Compound  Case  Theory  Remark  Result
an O vacancy holding two H in amorphous In-Zn oxide (In:Zn = 5:1)  Fermi level at the conduction band minimum, against ½O2 and ½H2  HISS  a learned potential made the glass; not checked against measurements  standard deviation of the site-dependent formation energy for the charge state q = +2 0.38 eV; standard deviation of the site-dependent formation energy for the charge state q = 0 0.38 eV
F dopant at the O site of amorphous In-Zn-O with cation ratio In:Zn = 1:1  Fermi level at the conduction band minimum, against ½F2 and ½O2  HSE06  a learned potential made the glass; not checked against measurements; some sites trap no further electrons  standard deviation of the site-dependent formation energy for the charge state q = +1 0.24 eV
chlorine substituting for oxygen in amorphous InGaZnO4 generated with a cooling rate of 270 K/ps  Fermi level at the conduction band minimum, against ½Cl2 and ½O2  r2SCAN  a learned potential made the glass; not checked against measurements; some of its traps are shallow in r2SCAN, and may ionise in a larger cell  standard deviation of the site-dependent formation energy for the charge state q = -1 0.82 eV
V_O defect in amorphous Ga-Zn oxide, Ga/Zn = 5/1  Fermi level at the conduction band minimum, against ½O2  HSE06  a learned potential made the glass; not checked against measurements  standard deviation of the site-dependent formation energy for the charge state q = +2 0.51 eV; standard deviation of the site-dependent formation energy for the charge state q = 0 0.37 eV
interstitial O in amorphous In-Ga oxide (In:Ga = 1:1)  Fermi level at the conduction band minimum, against ½O2  r2SCAN  a learned potential made the glass; not checked against measurements, and a related check on crystals missed  standard deviation of the site-dependent formation energy for the charge state q = 0 0.17 eV; standard deviation of the site-dependent formation energy for the charge state q = -2 0.37 eV
oxygen interstitial (O_i) in a-In-Ga-Zn-O with In:Ga:Zn = 5:1:3  Fermi level at the conduction band minimum, against ½O2  r2SCAN  a learned potential made the glass; not checked against measurements, and a related check on crystals missed  standard deviation of the site-dependent formation energy for the charge state q = 0 0.24 eV; standard deviation of the site-dependent formation energy for the charge state q = -2 0.40 eV
one H substituting for O in amorphous In-Ga-Zn oxide (In:Ga:Zn = 1:1:2)  Fermi level at the conduction band minimum, against ½O2 and ½H2  HSE06  a learned potential made the glass; not checked against measurements  standard deviation of the site-dependent formation energy for the charge state q = +1 0.37 eV
fluorine interstitial (F_i) in a-In-Ga-Zn-O with In:Ga:Zn = 3:1:1  Fermi level at the conduction band minimum, against ½F2  DD-PBE0  a learned potential made the glass; not checked against measurements  standard deviation of the site-dependent formation energy for the charge state q = -1 0.25 eV
Cl_i defect in amorphous Ga-Zn oxide, cation ratio Ga:Zn = 1:5  Fermi level at the conduction band minimum, against ½Cl2  r2SCAN  a learned potential made the glass; not checked against measurements  standard deviation of the site-dependent formation energy for the charge state q = -1 0.32 eV
one H substituting for O in amorphous In-Ga-Zn oxide (In:Ga:Zn = 2:1:1)  Fermi level at the conduction band minimum, against ½O2 and ½H2  DD-PBE0  a learned potential made the glass; not checked against measurements  standard deviation of the site-dependent formation energy for the charge state q = +1 0.40 eV
an O vacancy holding one H in amorphous In-Ga oxide (In:Ga = 1:5)  Fermi level at the conduction band minimum, against ½O2 and ½H2  HISS  a learned potential made the glass; not checked against measurements; some of its traps are shallow in r2SCAN, and may ionise in a larger cell  standard deviation of the site-dependent formation energy for the charge state q = -1 0.43 eV
Cl on O's site in amorphous In-Ga oxide (In:Ga = 1:2)  Fermi level at the conduction band minimum, against ½Cl2 and ½O2  HSE06  a learned potential made the glass; not checked against measurements; some of its traps are shallow in r2SCAN, and may ionise in a larger cell  standard deviation of the site-dependent formation energy for the charge state q = -1 0.63 eV